| Formula | Symmetry | Case | Method | Result |
|---|---|---|---|---|
| Sb4Se3Te3 | No. 71 | (0 1 0) slab, 12.1 Å thick layer | TM | DOS near EF (about ±0.2 eV) 0.534 states/eV per atom |
| HfScP2 | No. 166 | - | optB88-vdW | DOS near EF (about ±0.2 eV) 0.353 states/eV per atom; mean Fermi speed 6.845 10⁵ m/s |